Calculated properties

crystal; symmetry; case; method; remark; result; lab value
Cd2PI; R-3m; -; rev-vdW-DF2; -; "density of states N(E) averaged over approximately E_F ± 0.2 eV 0.212 states/eV per atom; Fermi-surface average of v_F 5.159 10⁵ m/s"; -
AuLi₂Sn; F4̄3m; -2.4% (111) biaxial strain; revTPSS; -; "density of states N(E) averaged over approximately E_F ± 0.2 eV 0.243 states/eV per atom; Fermi-surface average of v_F 10.65 10⁵ m/s"; -
HgPb₃Se₄; R3m; constrained to the Cd₃HgSe₄ lattice; DFT-PBEsol; doubtful; density of states N(E) averaged over approximately E_F ± 0.2 eV 0.280 states/eV per atom; -
Ni (nickel); -; -; DFT-PBEsol; -; "density of states N(E) averaged over approximately E_F ± 0.2 eV 1.644 states/eV per atom; Fermi-surface average of v_F 2.882 10⁵ m/s; spin polarization P close to the Fermi level -79.76 %; G_VRH 107.2 GPa; Young's modulus E in the Hill approximation 277.8 GPa; C11 314.4 GPa"; shear modulus 80 GPa, Young's modulus 210 GPa (298 K), C11 248.1 GPa (fcc, 298 K)
Ni₂Pt; P3̄m1; -; DFT-PBE; -; "density of states N(E) averaged over approximately E_F ± 0.2 eV 1.593 states/eV per atom; Fermi-surface average of v_F 2.809 10⁵ m/s; spin polarization P close to the Fermi level -75.59 %; highest spin moment of any atom 0.737 Bohr magnetons"; -
AuGaSeTe; R3m; +1% (0001) biaxial strain; DFT-PBEsol; -; "density of states N(E) averaged over approximately E_F ± 0.2 eV 0.188 states/eV per atom; Fermi-surface average of v_F 3.815 10⁵ m/s; energy relative to the unstrained structure 2.073 meV/atom; direction-averaged in-plane stress σ_ip (positive for tension) 1.259 GPa"; -
Ni2V2N; P4/mmm; -; DFT (LDA); -; density of states N(E) averaged over approximately E_F ± 0.2 eV 1.095 states/eV per atom; -
Al₄Cu; Ccce; -; DFT-PBEsol; -; density of states N(E) averaged over approximately E_F ± 0.2 eV 0.332 states/eV per atom; -
HfSi₃Ti₂; Cmmm; at 8 GPa; DFT-PBE; doubtful; density of states N(E) averaged over approximately E_F ± 0.2 eV 0.474 states/eV per atom; -
BiGaPSb; Pmm2; constrained to the InGaPSb lattice; rSCAN; -; "density of states N(E) averaged over approximately E_F ± 0.2 eV 0.248 states/eV per atom; Fermi-surface average of v_F 6.119 10⁵ m/s"; -
HfNbN2; P4/mmm; -; DFT-PBEsol; -; "density of states N(E) averaged over approximately E_F ± 0.2 eV 0.433 states/eV per atom; Fermi-surface average of v_F 8.347 10⁵ m/s"; -
CdHgTe₂; P6̄m2; initial space group Amm2; DFT-PBEsol; doubtful; density of states N(E) averaged over approximately E_F ± 0.2 eV 0.258 states/eV per atom; -
TiCr3Al2C2; P3m1; +3.38% shear strain between [1-100] and [11-20]; DFT-PBE; -; density of states N(E) averaged over approximately E_F ± 0.2 eV 0.601 states/eV per atom; -
Pt₂SiTa; Pmc2₁; -; optB88-vdW; -; density of states N(E) averaged over approximately E_F ± 0.2 eV 0.500 states/eV per atom; -
orthorhombic Cu2GeSe3; Imm2; -; DFT-PBE; -; density of states N(E) averaged over approximately E_F ± 0.2 eV 0.176 states/eV per atom; -
As₂ScV; R3̄m; +1.6% (0001) biaxial strain; DFT-PBE; -; "density of states N(E) averaged over approximately E_F ± 0.2 eV 0.926 states/eV per atom; Fermi-surface average of v_F 2.125 10⁵ m/s; spin polarization P close to the Fermi level 76.79 %; highest spin moment of any atom 1.613 Bohr magnetons"; -